Simulation summary

(0001) surface of α-quartz (SiO2) with 9.7 geminal silanol groups per nm², Cl atom (bonded to Al; one of 3 alike) of intact adsorbed AlCl3, coverage = 0.70/nm2; HSE06 ΔSCF on r2SCAN+rVV10 geometries (remark: not checked against measurements); chemical shift ΔEb of the chlorine 2p3/2 binding energy relative to chlorine bonded to aluminum in AlCl3 vapour -1.69 eV
reaction MoI4(g) → Mo(s) + 4 I(g); ωB97M(2) with measured sublimation enthalpies (remark: the same calculation in ωB97M-V missed its lab check); ΔH_rxn(298 K) 4.85 eV